First-principles data

At the r²SCAN+rVV10 level, a Pca2_1 ZrO2 (001) slab in vacuum (6 cation layers) (polar c axis, 1×2 cell, 2 OH⁻ on the P+ face and 2 H⁺ on the P− face, 1 Mg_Zr + 1 V_O per 53 Å² cell, Mg in the outermost cation layer of the P− face) (remark: not checked against measurements) shows a mean effective coordination number of Mg of 4.9, a mean bond length of Mg of 2.073 Å, a mean Bader charge of Mg of 1.70 e, a shortest distance from Mg to O vacancy of 2.22 Å and a mean change in the bond vectors far from the dopants of 0.01 Å.